Computed values

Within DD-r2SCAN + one-dimensional multiphonon theory with HSE06 coupling, Al on Hf's site next to interstitial H in monoclinic HfO2 [P21/c] (net spin 1 μB at charge -1 and 0 μB at charge -2, in a metastable form at charge -2) (remark: one charge is never the lowest (negative U); a lower electronic state was found; depends on the cell's size; such values missed their lab check badly, and real capture can be far faster) is found to have a direct NMP electron capture cross section, 300 K, charge state -1 of 3.9e-17 cm².
Within r2SCAN + one-dimensional multiphonon theory with HSE06 coupling, interstitial Zn in diamond cubic Si [Fd-3m] (net spin 0 μB at charge +2 and 1 μB at charge +1) (remark: other routes probably dominate; such values missed their lab check badly, and real capture can be far faster) is found to have a direct MPE hole capture cross section at 300 K (initial charge +1) of 2.7e-20 cm².
A vacancy of Ga next to interstitial H in InGaZnO4 [P2/m] (with its cations ordered, net spin 0 μB at charge 0 and 1 μB at charge -1, in a metastable form at charge 0) was studied in HISS + one-dimensional multiphonon theory with HSE06 coupling (remark: one charge is never the lowest (negative U); a lower electronic state was found; one charge would lose its carrier to a band; the carrier changes its orbital on the way; other routes probably dominate; such values missed their lab check badly, and real capture can be far faster), where its direct MPE hole capture cross section at 300 K (initial charge -1) equals 3.4e-24 cm².
Within HSE06 + one-dimensional multiphonon theory, Al substituting for Si in β-trisilicon tetranitride (spin-polarized, total moment 1 μB at charge state 0 and 0 μB at charge state -1) (remark: from an extrapolated curve; near or past the s-wave limit, so it only shows fast capture; such values missed their lab check badly, and real capture can be far faster) is found to have a direct MPE hole capture cross section at 300 K (initial charge -1) of 2.3e-13 cm², a direct MPE hole capture cross section at 150 K (initial charge -1) of 4.8e-13 cm², a direct MPE hole capture cross section at 450 K (initial charge -1) of 1.4e-13 cm², a hole capture coefficient Cp at 300 K by direct multiphonon capture, initial charge state -1 of 2.7e-06 cm³/s and an Ea of the hole-capture cross-section σp(T) around 300 K (initial charge state q = -1) of -0.03 eV.
Re on Si's site in 4H-SiC [P63mc] (on the hexagonal site of Si, net spin 1 μB at charge 0 and 0 μB at charge -1) was studied in r2SCAN + one-dimensional multiphonon theory with HSE06 coupling (remark: such values missed their lab check badly, and real capture can be far faster), where its direct NMP electron capture cross section, 300 K, charge state 0 equals 1.2e-16 cm².
Si substituting for N in gallium mononitride (GaN) (spin-polarized, total moment 1 μB at charge state 0 and 0 μB at charge state -1) was studied in r2SCAN + one-dimensional multiphonon theory with HSE06 coupling (remark: other routes probably dominate; such values missed their lab check badly, and real capture can be far faster), where its direct NMP electron capture cross section, 300 K, charge state 0 equals 1e-20 cm².
Within DD-r2SCAN + one-dimensional multiphonon theory with HSE06 coupling, Li substituting for Ga in beta-gallium sesquioxide [C2/m, monoclinic] (4-fold O-coordinated Ga site, mean distance 1.84 Å, total magnetic moment 2 μB for q = 0 and 1 μB for q = -1) (remark: the host also self-traps holes; from an extrapolated curve; near or past the s-wave limit, so it only shows fast capture; such values missed their lab check badly, and real capture can be far faster) is found to have a direct MPE hole capture cross section at 300 K (initial charge -1) of 1.4e-15 cm².